Calculated properties

Crystal & Space group & System & Theory & Result & experimental value \\
\hline
Ga2Al2In3P7 & Imm2 & - & HSE06 & ρ_calc 3.971 g/cc; average distance from each atom to its closest neighbor 2.409 Å; length of lattice vector a 3.990 Å; b lattice parameter 27.95 Å; c lattice constant 5.658 Å; mean separation ⟨d⟩ between aluminum and its 4 closest neighbors 2.379 Å & - \\
SiGe13 & #119 & - & r²SCAN & ρ_calc 5.100 g/cc; average distance from each atom to its closest neighbor 2.446 Å; length of lattice vector a 4.001 Å; c lattice constant 39.56 Å; average nearest-neighbor distance at the 4-coordinate Si site 2.419 Å & - \\
SrSnSeO6 & P312 & - & r²SCAN & ρ_calc 5.137 g/cc; average distance from each atom to its closest neighbor 1.921 Å; length of lattice vector a 5.155 Å; c lattice constant 5.355 Å; average nearest-neighbor distance at the 6-coordinate Sr site 2.533 Å & - \\
Rb5NaO2Te & #123 & - & HSE06 & ρ_calc 3.144 g/cc; average distance from each atom to its closest neighbor 2.734 Å; length of lattice vector a 5.566 Å; c lattice constant 10.40 Å; average nearest-neighbor distance at the 2-coordinate Na site 2.162 Å & - \\
zinc blende CdS & #216 & (110) plane strained biaxially by -1% & r²SCAN & ρ_calc 4.757 g/cc; average distance from each atom to its closest neighbor 2.538 Å; distance from cadmium to the closest atom in its first coordination shell 2.538 Å; first-shell Cd bond distance (max.) 2.541 Å; lattice strain Δd/d0 of the (110) planes 1.056 % & unstrained CdS (cubic, F-43m): density = 4.82 g/cm³ \\
ScS & #194 & - & r²SCAN & ρ_calc 3.531 g/cc; average distance from each atom to its closest neighbor 2.629 Å; length of lattice vector a 3.624 Å; c lattice constant 6.370 Å; average nearest-neighbor distance at the 6-coordinate S site 2.629 Å & ScS (Fm-3m): density = 3.59 g/cm³ (pycnometry) \\
WNi3In2 & #123 & - & r²SCAN & ρ_calc 11.37 g/cc; average distance from each atom to its closest neighbor 2.650 Å; length of lattice vector a 2.894 Å; c lattice constant 10.28 Å; average nearest-neighbor distance at the 12-coordinate In site 2.766 Å & - \\
SnPb3SeTe3 & #160 & - & GGA-PBEsol & ρ_calc 7.914 g/cc; average distance from each atom to its closest neighbor 3.132 Å; length of lattice vector a 4.468 Å; c lattice constant 43.78 Å; average distance from the Pb site to its first coordination shell 3.155 Å & - \\
In2MnZnF6 & #225 & (110) plane strained biaxially by -1% & HSE06 & ρ_calc 5.212 g/cc; average distance from each atom to its closest neighbor 2.241 Å; distance from indium to the closest atom in its first coordination shell 2.936 Å; first-shell In bond distance (max.) 3.009 Å; lattice strain Δd/d0 of the (110) planes 1.075 % & - \\
Cu2CrAlO4 & #12 & - & GGA-PBEsol & ρ_calc 5.509 g/cc; average distance from each atom to its closest neighbor 1.863 Å; length of lattice vector a 4.927 Å; b lattice parameter 2.899 Å; c lattice constant 11.40 Å; lattice angle β of the conventional cell 90.40 ° & - \\
Al4GeO8 & #12 & - & r²SCAN & ρ_calc 3.989 g/cc; average distance from each atom to its closest neighbor 1.793 Å; length of lattice vector a 11.73 Å; b lattice parameter 2.911 Å; c lattice constant 9.145 Å; lattice angle β of the conventional cell 124.6 ° & Al4GeO8 (phase not stated): density = 3.63 g/cm³ \\
full-Heusler TiFe2Ge & Fm-3m & - & r²SCAN & ρ_calc 8.177 g/cc; average distance from each atom to its closest neighbor 2.483 Å; length of lattice vector a 5.735 Å; average nearest-neighbor distance at the 8-coordinate Ge site 2.483 Å & - \\
Sr2CaSnTe3Se & #6 & - & r²SCAN & ρ_calc 4.887 g/cc; average distance from each atom to its closest neighbor 3.122 Å; length of lattice vector a 7.922 Å; b lattice parameter 4.546 Å; c lattice constant 7.962 Å; lattice angle β of the conventional cell 109.4 ° & - \\
GaAlSe3 & #9 & - & r²SCAN & ρ_calc 4.367 g/cc; average distance from each atom to its closest neighbor 2.369 Å; length of lattice vector a 11.81 Å; b lattice parameter 6.778 Å; c lattice constant 7.388 Å; lattice angle β of the conventional cell 120.9 ° & - \\
Cd3HgSSe3 & #6 & - & r²SCAN & ρ_calc 5.951 g/cc; average distance from each atom to its closest neighbor 2.604 Å; length of lattice vector a 7.019 Å; b lattice parameter 4.307 Å; c lattice constant 7.447 Å; lattice angle β of the conventional cell 90.03 ° & - \\
Heusler TiCo2Sn & #225 & - & r²SCAN & ρ_calc 8.504 g/cc; average distance from each atom to its closest neighbor 2.623 Å; length of lattice vector a 6.056 Å; average nearest-neighbor distance at the 8-coordinate Sn site 2.623 Å & density = 8.49 g/cm³ (AlCu2Mn type, X-ray density), a = 6.07 Å (L2_1) \\
AgNi2Sn & P4/mmm & - & r²SCAN & ρ_calc 9.918 g/cc; average distance from each atom to its closest neighbor 2.668 Å; length of lattice vector a 4.121 Å; c lattice constant 3.391 Å; average nearest-neighbor distance at the 12-coordinate Ag site 2.750 Å & - \\
Ta3Sn & #223 & (001) plane strained biaxially by -2.4% & r²SCAN & ρ_calc 15.25 g/cc; average distance from each atom to its closest neighbor 2.668 Å; distance from tin to the closest atom in its first coordination shell 2.899 Å; first-shell Sn bond distance (max.) 2.981 Å; lattice strain Δd/d0 of the (001) planes 1.890 % & - \\
SnAsSe & Pnna & - & r²SCAN+D3(BJ) & ρ_calc 5.163 g/cc; average distance from each atom to its closest neighbor 2.513 Å; length of lattice vector a 5.437 Å; b lattice parameter 10.85 Å; c lattice constant 11.89 Å; mean separation ⟨d⟩ between tin and its 4 closest neighbors 2.600 Å & - \\
Sc2CdGa & #225 & - & r²SCAN & ρ_calc 5.597 g/cc; average distance from each atom to its closest neighbor 2.971 Å; length of lattice vector a 6.860 Å; average nearest-neighbor distance at the 8-coordinate Cd site 2.971 Å & - \\
CaAg2S2 & #164 & - & r²SCAN & ρ_calc 5.122 g/cc; average distance from each atom to its closest neighbor 2.682 Å; length of lattice vector a 4.178 Å; c lattice constant 6.861 Å; average nearest-neighbor distance at the 7-coordinate S site 2.744 Å & - \\
GeC2O4 & C2/c & - & r²SCAN+rVV10 & ρ_calc 2.981 g/cc; average distance from each atom to its closest neighbor 1.355 Å; lattice angle β of the conventional cell 125.9 °; average nearest-neighbor distance at the 4-coordinate Ge site 2.111 Å & - \\
ScLaPt2Al2 & P-3m1 & - & r²SCAN & ρ_calc 8.570 g/cc; average distance from each atom to its closest neighbor 2.753 Å; length of lattice vector a 4.451 Å; c lattice constant 7.091 Å; average nearest-neighbor distance at the 12-coordinate Sc site 2.914 Å & - \\
Al3GaC2O2 & #42 & - & HSE06 & ρ_calc 3.770 g/cc; average distance from each atom to its closest neighbor 1.915 Å; length of lattice vector a 6.561 Å; b lattice parameter 6.624 Å; c lattice constant 8.379 Å; mean separation ⟨d⟩ between aluminum and its 4 closest neighbors 1.927 Å & - \\
Zr3In & #223 & - & r²SCAN & ρ_calc 7.173 g/cc; average distance from each atom to its closest neighbor 2.906 Å; length of lattice vector a 5.645 Å; average nearest-neighbor distance at the 14-coordinate Zr site 3.280 Å & - \\
LiGaC & #216 & - & r²SCAN & ρ_calc 4.854 g/cc & - \\
AuSb2 & #58 & - & r²SCAN & ρ_calc 9.187 g/cc; average distance from each atom to its closest neighbor 2.777 Å; length of lattice vector a 5.452 Å; b lattice parameter 6.763 Å; c lattice constant 4.319 Å; average nearest-neighbor distance at the 6-coordinate Au site 2.793 Å & AuSb2 (cubic, Pa-3): density = 9.98 g/cm³ \\
TiW3S5Te3 & #156 & - & r²SCAN+D3(BJ) & ρ_calc 7.632 g/cc; average distance from each atom to its closest neighbor 2.494 Å; length of lattice vector a 3.325 Å; c lattice constant 25.96 Å; average nearest-neighbor distance at the 6-coordinate W site 2.523 Å & - \\
Ti2NiAl3 & #166 & - & r²SCAN & ρ_calc 4.430 g/cc; average distance from each atom to its closest neighbor 2.588 Å; length of lattice vector a 5.097 Å; c lattice constant 11.77 Å; average nearest-neighbor distance at the 16-coordinate Ti site 2.964 Å & - \\
MgCu2Sn & Fm-3m & - & r²SCAN & ρ_calc 7.063 g/cc; average distance from each atom to its closest neighbor 2.742 Å; length of lattice vector a 6.333 Å; average nearest-neighbor distance at the 8-coordinate Sn site 2.742 Å & - \\
Hf3TaRh4 & #8 & - & GGA-PBEsol & ρ_calc 13.89 g/cc; average distance from each atom to its closest neighbor 2.653 Å; length of lattice vector a 6.162 Å; b lattice parameter 8.777 Å; c lattice constant 5.320 Å; lattice angle β of the conventional cell 110.4 ° & - \\
Ra2YMoO6 & #225 & (001) plane strained biaxially by -1.5% & r²SCAN & ρ_calc 8.168 g/cc; average distance from each atom to its closest neighbor 2.189 Å; distance from radium to the closest atom in its first coordination shell 2.955 Å; first-shell Ra bond distance (max.) 2.991 Å; lattice strain Δd/d0 of the (001) planes 0.919 % & - \\